Simulation summary

Si$_3$Ge$_7$ in R3m was studied in GFN1-xTB (tight binding) (remark: without LO-TO splitting), where its highest-frequency Γ mode without LO–TO splitting equals 423 cm^-1.

Within HSE06, LiCdBiF6 in P3 is found to have a theoretical smallest direct gap of 6.554 eV and a direction-averaged hole mass m$_h$ (harmonic mean) of 1.603 m_e.

CoPt in R$\bar{3}$m (cell parameters taken from RhPt) was studied in PBEsol (remark: without LO-TO splitting), where its highest-frequency Γ mode without LO–TO splitting equals 231 cm^-1.

Within PBEsol, Nb$_2$Ni$_3$Co in R$\bar{3}$m (at p = 2.5 GPa) is found to have a volume per atom of 12.3 A^3/atom.

TaWMo in Amm2 was studied in SevenNet-0 (machine-learned potential), where its volume per atom equals 16.7 A^3/atom.

Within HSE06, Pb$_4$CGe$_3$ in P$\bar{4}$m2 is found to have a bulk elastic modulus of 50 GPa.

Within PBEsol, K$_2$NiCl$_4$ in P4/mmm is found to have a bulk elastic modulus of 15 GPa.

Cs5H3F2 in C2/m was studied in PBEsol, where its modulus of rigidity (Hill average) equals 8.75 GPa, its modulus of elasticity (Hill average) equals 21.96 GPa, its Poisson's ratio from the Hill-averaged bulk and shear moduli equals 0.255, its polycrystalline longitudinal elastic wave velocity v$_l$ equals 2.545 km/s and its polycrystalline shear wave velocity equals 1.460 km/s.

Within r2SCAN+SOC, Tl$_2$CdZnF$_6$ in P4/mmm (under biaxial strain of +1.2% in the (001) plane) is found to have a strain energy per atom of 1.862 meV/atom and an average in-plane stress (σ$_{xx}$ + σ$_{yy}$)/2 (tensile > 0) of 1.557 GPa.

NbCoGa$_2$ in P4/mmm was studied in PBEsol, where its volume per atom equals 13.7 A^3/atom.

BaBiAsB$_2$O$_7$ in R3 was studied in r2SCAN+D3(BJ)-ATM, where its volume per atom equals 13.4 A^3/atom.

BaIrSnO$_6$ in P312 was studied in HSE06 (remark: not the ground state), where its lowest ω$_{opt}$(Γ) (< 0 if imaginary) equals 86.18 cm^-1.

Within WC, NaCl-type tin monosulfide (remark: without LO-TO splitting) is found to have a highest-frequency Γ mode without LO–TO splitting of 43 cm^-1.

HfPdCuIn in F$\bar{4}$3m (under biaxial strain of +1.5% in the (110) plane) was studied in HSE06 (remark: without LO-TO splitting), where its highest-frequency Γ mode without LO–TO splitting equals 161 cm^-1.

Within r2SCAN, beta-sodium thioantimonate is found to have a theoretical smallest direct gap of 2.420 eV.

In$_4$BP$_4$Bi in Imm2 was studied in LDA, where its volume per atom equals 23.6 A^3/atom.

Within RS-DDH, SrAlInSnO$_6$ in R3 (under biaxial strain of -2% in the (11$\bar{2}$0) plane) is found to have a theoretical smallest direct gap of 5.894 eV.

Within HSE06, Mo$_2$RhCu in P4/mmm is found to have a theoretical energy gap of 0.00 eV.

SrLaAg$_2$Ga$_2$ in P$\bar{3}$m1 (+2.4% [11$\bar{2}$0] uniaxial strain) was studied in r2SCAN+D3(BJ)-ATM, where its electronic density of states near the Fermi level (within about 0.2 eV) equals 0.804 states/eV per atom and its uniaxial tensile stress (negative in compression) equals 1.094 GPa.

Within r2SCAN+D3(BJ)-ATM, CaAlAsO in P63mc is found to have a theoretical smallest direct gap of 3.018 eV.

ZrMnZn$_4$ in F$\bar{4}$3m was studied in r2SCAN, where its crystallographic density D$_x$ equals 7.473 g/cm3, its avg. NN distance r$_{NN}$ equals 2.656 angstrom, its lattice constant a equals 7.129 angstrom and its mean bond length between the Mn site and its 16 nearest neighbours equals 2.987 angstrom.

Within r2SCAN, Ag$_2$HgGeTe$_2$Se$_2$ in C2 is found to have a ΔH$_f$ of -0.18 eV/atom.

Within rVV10, BiSb$_3$Se$_6$ in Pm is found to have a volume per atom of 28.7 A^3/atom.

Within PET-OMat-S (machine-learned potential), defect chalcopyrite manganese gallium selenide (under biaxial strain of -1.2% in the (001) plane) is found to have a lowest ω$_{opt}$(Γ) (< 0 if imaginary) of 69.18 cm^-1.

Within PBEsol, AuGeP in P3m1 is found to have a crystallographic density D$_x$ of 9.669 g/cm3, an avg. NN distance r$_{NN}$ of 2.520 angstrom, a lattice constant a of 3.586 angstrom, a c-axis lattice parameter of 4.636 angstrom and a mean bond length between the P site and its 6 nearest neighbours of 2.535 angstrom.

Within PBEsol, Ni2CuSi in I4/mmm is found to have a lowest ω$_{opt}$(Γ) (< 0 if imaginary) of 165.8 cm^-1.

LiTiRhSn in F$\bar{4}$3m was studied in PET-OMAD-S (machine-learned potential), where its volume per atom equals 15.1 A^3/atom.

Within HSE06, CuAl$_2$PS$_2$ in I$\bar{4}$m2 is found to have a theoretical smallest direct gap of 2.297 eV and a direction-averaged hole mass m$_h$ (harmonic mean) of 0.586 m_e.

Rb2PdClF2Br in Amm2 was studied in LDA (remark: doubtful: it includes the strain energy of another functional's geometry), where its ΔH$_f$ equals -1.86 eV/atom.

Within HSE06, In$_5$Ga$_2$P$_7$ in I$\bar{4}$m2 (cell parameters taken from In$_5$Ga$_2$As$_7$) is found to have a theoretical smallest direct gap of 0.869 eV.

ZrAuCuAl in F$\bar{4}$3m was studied in HISS, where its volume per atom equals 16.6 A^3/atom.

Within LDA, CdCuOS in P4/nmm (under biaxial strain of +0.75% in the (100) plane) is found to have an electronic density of states near the Fermi level (within about 0.2 eV) of 0.278 states/eV per atom.